According to r2SCAN+rVV10, CaInN (P4/nmm) (on the lattice of SrInN) has an electronic density of states near the Fermi level (within about 0.2 eV) of 0.136 states/eV per atom.
According to HSE06, La3Pb2Ga (P-3m1) has a volume per atom of 30.9 Å3/atom.